First-principles data

crystal & symmetry & system & functional & remark & enthalpy with the R-3m phase taken as zero [meV/atom] \\
\hline
orthorhombic Mg3ZnS4 & Cmmm, no. 65 & at 6 GPa & r2SCAN+D4 & doubtful: it includes the strain energy of another functional's geometry & 2.53 \\